formula & space group & case & theory & remark & result \\
\hline
Ti4Ga3Si5 & Cm & - & PET-OMat-S (machine-learned potential) & without LO-TO splitting & highest zone-center phonon frequency 370 cm-1 \\
Sr2BiBr & #166 & - & HISS & - & volume 38.1 Å³/atom \\
Eu2O2Se & #164 & - & DFT-HSE06 & - & net magnetic moment 2.40 μB/atom \\
IrCu3Ag2 & #164 & - & r2SCAN+rVV10 & - & formation energy 0.14 eV/atom \\
ordered Ge0.5Si0.5S2 & #82 & - & DFT-r2SCAN & - & formation energy -0.60 eV/atom \\
Sc2TeS & R-3m & on the lattice of Y2TeS & r2SCAN+rVV10+SOC & - & density of states within about 0.2 eV of the Fermi level 0.524 states/eV per atom; mean Fermi velocity 2.379 10⁵ m/s \\
InAlSTe & #6 & +0.5% equibiaxial strain in (001) & r2SCAN0 & - & computed smallest direct gap 2.777 eV \\
AgIn4AlTe8 & #111 & - & HISS & - & computed band gap 1.45 eV \\
BSi2As & I-42d & -0.75% biaxial strain in the (001) plane & DFT-PBEsol & - & energy relative to the unstrained cell 1.368 meV/atom; mean in-plane stress, positive in tension -1.678 GPa \\
Cd2HgZnS4 & #160 & uniaxial strain ∥ [1-100]: +3%, transverse dimensions constant & vdW-DF-C09 & - & energy relative to the unstrained cell 5.618 meV/atom; uniaxial stress, positive in tension 2.489 GPa \\
Ba3SeTe2 & #164 & - & DFT-PBEsol & - & density 5.234 g/cm³; mean distance to the nearest neighbour 3.383 Å; lattice constant a 4.809 Å; lattice constant c 11.82 Å; mean distance from the Ba site to its 6 nearest neighbours 3.405 Å \\
Zr7Au & P4/mmm & - & DFT-PBEsol & - & bulk modulus 107 GPa \\
MoAs & #187 & - & DFT-r2SCAN & - & elastic constant C13 144.9 GPa; elastic constant C33 421.7 GPa; elastic constant C44 153.6 GPa; Poisson's ratio (Hill average) 0.250; longitudinal speed of sound in a polycrystal 6.344 km/s; transverse speed of sound in a polycrystal 3.662 km/s \\
ScCuSe2 & R-3m & - & optPBE-vdW & - & formation energy -1.06 eV/atom \\
HfTaNbC3 & #156 & +2.4% equibiaxial strain in (11-20) & DFT-r2SCAN & - & computed band gap 0.00 eV \\
SrAl2Zn2Ga2 & R-3m & - & DFT-r2SCAN & - & density 4.950 g/cm³; mean distance to the nearest neighbour 2.715 Å; lattice constant a 4.409 Å; lattice constant c 24.61 Å; mean distance from the Al site to its 10 nearest neighbours 2.796 Å \\
B8 AlP & - & - & DFT-HSE06 & - & density of states within about 0.4 eV of the Fermi level 0.115 states/eV per atom \\
Zr2GeN & P63/mmc & - & SevenNet-l3i5 (machine-learned potential) & - & volume 15.9 Å³/atom \\
LaMgPtGe2 & #119 & constrained to the SrMgPtGe2 lattice & DFT-r2SCAN & - & mean distance to the nearest neighbour 2.720 Å; mean distance from the La site to its 16 nearest neighbours 3.400 Å \\
BaVSbO6 & #149 & - & GW (G₀W₀@r2SCAN) & - & computed band gap 3.32 eV \\
Cu2NiSiO4 & #10 & uniaxial strain ∥ [001]: +1.6%, transverse dimensions constant & evGW0@r2SCAN & - & computed band gap 2.64 eV \\
ordered SnS1.5Te0.5 & #164 & +1% equibiaxial strain in (0001) & rev-vdW-DF2 & - & volume 26.1 Å³/atom \\
KAu2PSe4 & I222 & at 1.5 GPa & SevenNet-l3i5 (machine-learned potential) & doubtful: it relaxed to a cell whose proportions differ from the given one's by over 8% & volume 26.7 Å³/atom \\
Zr6AuP2 & #189 & - & DFT-r2SCAN & - & volume 19.7 Å³/atom \\